First-principles data

Task: estimate the PBEsol+DMFT result for Sb on the Ge site in cubic Ti4Co7Ge6 (Im-3m) (16.7% Sb substitution).
Answer: maximum dynamically screened moment of a d shell in the paramagnetic state 0.234 μB and largest unscreened (instantaneous) d-shell local moment 1.619 μB

Task: estimate the r2SCAN+SOC result for tetragonal Zr2N(0 0 1) (I41/amd) (d_slab = 7.1 Å).
Answer: surface energy σ 1.8 J/m^2

Q: What does OFR2 give for trigonal BaSn2Te3 (P-3m1)?
A: The average electron effective mass is 0.20 m₀.

Q: What does HSE06@PBE give for tetragonal K3SiF7 (P4/mbm)?
A: The computed largest spacing between adjacent energy levels near the Fermi level is 8.553 eV and the computed E_gap (HOMO-LUMO) is 8.553 eV.

Q: What does DFT-PBEsol give for a (001) film of Mg5In2Sn2 (about 12 Å thick (on the ordered crystal's own axes), with Al for the outermost In)?
A: The average nearest-neighbor distance is 2.955 Å, the geometric thickness (center to center of the outermost atoms) is 10.19 Å and the minimum distance d_min from a substitution site to any atom in the rest of the slab is 2.862 Å.

Q: What does DD-PBE0+SOC give for MgIn2HfO6 (R3)?
A: The computed largest spacing between adjacent energy levels near the Fermi level is 4.859 eV and the computed E_gap (HOMO-LUMO) is 4.859 eV.

Q: What does PET-MAD-S 1.6 (machine-learned potential) give for monoclinic Fr6H2Br3F (Cm)?
A: The formation enthalpy is -1.4 eV/atom.

Q: What does DFT-HSE06 give for Sc on the Ba site in cubic perovskite BaZrO3 (1/8 substitution)?
A: The computed largest spacing between adjacent energy levels near the Fermi level is 4.583 eV, the computed E_gap (HOMO-LUMO) is 0.154 eV and the maximum local spin moment is 0.582 μB.
Measurements on undoped BaZrO3 (cubic perovskite, Pm-3m) find a band gap of 5.3 eV.

Task: estimate the DFT-r2SCAN result for vanadium on the Pb site in cubic CaPbF6 (Fm-3m) (1/4 substitution) (remark: doubtful: the run may have ended in a false, metastable or unconverged electronic or spin state).
Answer: substitutional energy -4.6 eV

Q: What does PET-OMat-S (machine-learned potential) give for cubic Tl2ReCl6(1 1 1) (Fm-3m) (d_slab = 22.5 Å) (remark: not the ground state)?
A: The surface energy σ is 0.0 J/m^2.

Q: What does PBEsol+D3(BJ) give for Pb on the Ag site (site 3 of 3) in triclinic Ag3Cu3P2S8 (P1) (1/6 substitution)?
A: The total magnetic moment per cell is 0.992 μB and the maximum local spin moment is 0.135 μB.

Task: estimate the PET-OMat-S+D3(BJ) (machine-learned potential) result for HfSn2S4Se2 (C2/m) (remark: without LO-TO splitting).
Answer: ω_max(Γ) 321 cm⁻¹

Task: estimate the CAM-B3LYP result for ErOF (R-3m).
Answer: net magnetic moment μ 1.0 μ_B/atom

Task: estimate the BEEF-vdW result for orthorhombic Zr4IrRhCo2 (Amm2).
Answer: computed E_gap 0.0 eV

Q: What does DFT-PBEsol give for cubic MnRuNiGa (F-43m) (remark: without LO-TO splitting)?
A: The ω_max(Γ) is 236 cm⁻¹.

Q: What does r2SCAN+SOC give for a neutral Sc vacancy (next to 12 Al, 1 Hf and 3 Sc) in Sc3HfAl8 (P3m1) (36-atom cell)?
A: The density of states within about 0.4 eV of the Fermi energy is 0.502 states/eV per atom.

Q: What does r2SCAN+SOC give for a neutral C interstitial in CaAg6In6 (C2/m) (26-atom cell, from the pure elements) (remark: doubtful: it includes the strain energy of another functional's geometry)?
A: The formation enthalpy is 3.3 eV.

Q: What does SG4 give for Y5Pt4 (C2/m)?
A: The density of states within about 0.4 eV of the Fermi energy is 0.717 states/eV per atom.

Q: What does DFT-PBEsol give for a neutral Al vacancy in tetragonal RuPtAl2 (P4/mmm) (pure-element reservoirs, 32-atom supercell)?
A: The formation enthalpy is 2.8 eV.

Q: What does DFT (LDA) give for a slab model of the (110) surface of MgF2 (approximately 10 Å thick)?
A: The computed lowest direct bandgap is 5.684 eV.

Q: What does r2SCAN+D3(BJ) give for the (11-20) surface of TiWN2 (P3m1) (4.6 Å film)?
A: The electron work function is 3.5 eV.

Q: What does MS0 give for the (110) surface of SrCaAuAg (F-43m) (7.9 Å film)?
A: The density of states within about 0.2 eV of the Fermi energy is 0.645 states/eV per atom.

Task: estimate the DFT-PBEsol result for Ge on the In site in hexagonal InBi (P-6m2) (1/18 substitution) (remark: doubtful).
Answer: substitutional energy 0.5 eV

Task: estimate the DFT-HSE06 result for neutral H in an interstitial position in tetragonal Sr2La4Sn3O2 (I4/mmm) (33-atom supercell).
Answer: computed E_gap (HOMO-LUMO) 0.000 eV

Q: What does DFT-PBEsol give for tetragonal CaRuCoSi2(1 0 0) (I-4m2) (d_slab = 6.0 Å)?
A: The surface energy σ is 2.1 J/m^2.

Task: estimate the DFT-PBEsol result for cubic Na5Li3 (Im-3m).
Answer: crystal density 0.931 g/cm³, average nearest-neighbor distance 3.401 Å, a 7.853 Å, mean Na–neighbor distance (8 nearest neighbors) 3.401 Å and mean Li–neighbor distance (8 nearest neighbors) 3.401 Å

Q: What does PET-MAD-S 1.6 (machine-learned potential) give for tetragonal Ag2In2Sn(1 0 1) (P4/mbm) (d_slab = 7.6 Å)?
A: The surface energy σ is 0.6 J/m^2.

Task: estimate the DFT-r2SCAN result for the (010) surface of ZrRhAs (Pnma) (3.9 Å film).
Answer: surface energy σ 1.8 J/m^2

Task: estimate the DFT (LDA) result for tetragonal Pd2Ni(0 0 1) (I4/mmm) (d_slab = 21.8 Å).
Answer: density of states within about 0.2 eV of the Fermi energy 1.654 states/eV per atom, spin polarisation in the vicinity of the Fermi level -61.55 % and maximum local spin moment 0.822 μB

Q: What does PET-OMat-S (machine-learned potential) give for cubic PtPS(0 0 1) (P213) (d_slab = 11.6 Å)?
A: The surface energy σ is 0.2 J/m^2.

Task: estimate the DFT-r2SCAN result for a (010) film of Ti4Fe2As3 (about 11 Å thick ({10-10} on the underlying hexagonal axes), with Hf for the outermost Ti).
Answer: net magnetic moment μ 0.4 μ_B/atom

Q: What does DFT-r2SCAN give for orthorhombic KCaClBr2(1 1 0) (Cmcm) (d_slab = 12.1 Å)?
A: The E_vac − E_VBM is 6.8 eV.